compound, space group, case, theory, remark, result
Sc₄Zn, #139, "Cd_Zn center, 1/5 substitution", r²SCAN, -, average DOS within approximately ±0.4 eV of the Fermi level 1.376 states/eV per atom
NbNiCuAl, #119, -, PBEsol, -, average DOS within approximately ±0.4 eV of the Fermi level 0.581 states/eV per atom; Hill shear modulus 54.87 GPa; E_VRH 149.7 GPa; isotropic Poisson ratio (VRH) 0.364; aggregate compressional wave velocity VP 5.849 km/s; vt (polycrystal) 2.701 km/s
Ba₂YAg₃Bi₄, #115, "neutral Hᵢ center, calculated in a cell of 30 atoms", vdW-DF2, -, average DOS within approximately ±0.4 eV of the Fermi level 0.333 states/eV per atom
2H-NbSe₂, -, "Te_Nb center, 1/8 substitution", r²SCAN, -, average DOS within approximately ±0.4 eV of the Fermi level 0.561 states/eV per atom
Ca₂AuCu, #123, "neutral Va_Au center, calculated in a cell of 32 atoms", r2SCAN+SOC, -, average DOS within approximately ±0.4 eV of the Fermi level 0.609 states/eV per atom
Ti₄Cr₃N₇, #107, "Pb_Ti center (site 2 of 4), dopant: Pb, 25%", optB86b-vdW, not the ground state, average DOS within approximately ±0.4 eV of the Fermi level 0.514 states/eV per atom; spin polarisation near the Fermi level 35.76 %; total magnetization of the cell 6.916 μB; maximum site-projected spin moment 2.330 μB
TaW₃Se₅Te₃, #156, "As_Se center (site 1 of 5), 1/15 substitution", rMS-RPBEl, -, average DOS within approximately ±0.4 eV of the Fermi level 0.371 states/eV per atom
HfZr₂MoN₄, #156, "P_N center (next to 3 Hf and 3 Mo), 1/16 substitution", PBEsol, -, average DOS within approximately ±0.4 eV of the Fermi level 0.393 states/eV per atom
Hf₅Te₄, #87, "W_Hf center (13-fold site), 1/15 substitution", LDA, -, average DOS within approximately ±0.4 eV of the Fermi level 0.536 states/eV per atom
ZrCu₄Al, #216, "Si_Al center, 1/4 substitution", PBEsol, -, average DOS within approximately ±0.4 eV of the Fermi level 0.594 states/eV per atom
1T-TiSe₂, -, "O_Se center, 1/18 substitution", rev-vdW-DF2, -, average DOS within approximately ±0.4 eV of the Fermi level 0.338 states/eV per atom
HfPt₃Se₅Te₃, #156, "neutral Va_Te center (site 2 of 3), calculated in a cell of 36 atoms", EV93, -, average DOS within approximately ±0.4 eV of the Fermi level 0.369 states/eV per atom
ordered Hf₀.₅Zr₀.₂₅Ti₀.₂₅N, #166, -, HSE06, -, average DOS within approximately ±0.4 eV of the Fermi level 0.275 states/eV per atom
Bi₂O₂Te, #139, "N_Te center, 1/5 substitution", PBEsol, "doubtful: a missing or small moment may come from starting with too little spin, or none", average DOS within approximately ±0.4 eV of the Fermi level 0.267 states/eV per atom
Nb₃Ru₄In, #166, "Sc_Nb center (8-fold site), 1/12 substitution", PBEsol, -, average DOS within approximately ±0.4 eV of the Fermi level 0.868 states/eV per atom
A15 Nb₃Si, #223, "Ni_Nb center, 1/24 substitution", SCAN+rVV10, -, average DOS within approximately ±0.4 eV of the Fermi level 0.839 states/eV per atom
NiPdAl₂, #4, -, PBEsol, -, average DOS within approximately ±0.4 eV of the Fermi level 0.339 states/eV per atom; ΔE_mix vs. P213 PdAl and P213 NiAl 28.37 meV per atom
ordered CaZn₀.₇₅Cd₀.₂₅, #69, -, r²SCAN, -, average DOS within approximately ±0.4 eV of the Fermi level 0.633 states/eV per atom
ordered V₂Al₀.₅Ga₀.₅, #65, -, r²SCAN, -, average DOS within approximately ±0.4 eV of the Fermi level 0.875 states/eV per atom; ΔE_mix vs. I4/mmm V₂Ga and I4/mmm V₂Al 5.711 meV per atom
Ba3NiRu2Ir3As6, F222, -, HSE06, -, average DOS within approximately ±0.4 eV of the Fermi level 0.446 states/eV per atom
TaNbSn4, I422, -, WC, -, average DOS within approximately ±0.4 eV of the Fermi level 0.596 states/eV per atom
ordered Hf₀.₅Ti₀.₅IrCoZn, #115, "neutral Va_Ir center, calculated in a cell of 32 atoms", N12, -, average DOS within approximately ±0.4 eV of the Fermi level 0.449 states/eV per atom
InN, I4/mmm, under -2.4% of biaxial strain in the (001) plane, LAK, "doubtful: the average over energy may be far from the value at the Fermi level itself, and can even change the other way", average DOS within approximately ±0.4 eV of the Fermi level 0.006 states/eV per atom
Cs₂BiF₆, #164, -, HSE06, "doubtful: the average over energy may be far from the value at the Fermi level itself, and can even change the other way", average DOS within approximately ±0.4 eV of the Fermi level 0.300 states/eV per atom
MnIr₈, #139, "neutral Nᵢ center, calculated in a cell of 27 atoms", HSE06, -, average DOS within approximately ±0.4 eV of the Fermi level 0.592 states/eV per atom; spin polarisation near the Fermi level 15.92 %; total magnetization of the cell 2.602 μB; maximum site-projected spin moment 3.843 μB
Sr₂Cu₄GaSn₃, #115, "neutral Va_Cu center (site 1 of 3), calculated in a cell of 30 atoms", PBEsol, -, average DOS within approximately ±0.4 eV of the Fermi level 0.449 states/eV per atom
Hf4NiSi, P4/mcc, -, HSE06, -, average DOS within approximately ±0.4 eV of the Fermi level 0.689 states/eV per atom
Au₃Ag₃Ga, #176, -, PBEsol, -, average DOS within approximately ±0.4 eV of the Fermi level 0.281 states/eV per atom
Ca₂Pd₆As₃, #157, "Cd_Ca center, 1/6 substitution", LDA, -, average DOS within approximately ±0.4 eV of the Fermi level 0.376 states/eV per atom
Ta3WSe8, -, "neutral Ta vacancy (site 1 of 3) in a sheet, 36-atom cell", r2SCAN+SOC, -, average DOS within approximately ±0.4 eV of the Fermi level 0.446 states/eV per atom
Ti₂AlC, #166, -, mTASK, -, average DOS within approximately ±0.4 eV of the Fermi level 0.331 states/eV per atom
RuRhCoNi2, Cm, -, r2SCAN+rVV10, -, average DOS within approximately ±0.4 eV of the Fermi level 1.134 states/eV per atom; spin polarisation near the Fermi level -20.44 %; maximum site-projected spin moment 2.070 μB